DFT results

compound & space group & case & theory & remark & result \\
\hline
Mg$_2$SiO$_4$ & Cmc2$_1$, #36 & Co$_\text{Mg}$ defect (6-fold site), Co doping level: 8.33% & SOGGA11 & - & total spin magnetic moment of the cell 2.999 μB; highest spin magnetic moment among all atomic sites 2.552 μB \\
Ag$_4$CdGe$_2$S$_7$ & Cc, #9 & - & DFT-HSE06 & - & calculated largest energy gap near the Fermi level 1.862 eV; calculated HOMO-LUMO gap 1.862 eV \\
YClBr$_2$ & C2/m, #12 & - & DFT (LDA) & doubtful & electron effective mass m* 1.50 m₀ \\
ordered Sc$_{0.2}$In$_{0.2}$Ga$_{0.2}$Al$_{0.4}$N & C222$_1$, #20 & - & PET-MAD-S 1.6 (machine-learned potential) & - & shear modulus (VRH average) 84.03 GPa; E$_{VRH}$ 217.4 GPa; frequency of the highest optical mode at Γ in the computed cell 776.1 cm-1; formation energy referenced to the I$\bar{4}$m2 phases of In$_2$GaAl$_2$N$_5$ and Sc$_2$GaAl$_2$N$_5$ 1.801 meV/atom; ν (Hill average) 0.294; longitudinal sound velocity v$_l$ (polycrystalline) 7.773 km/s \\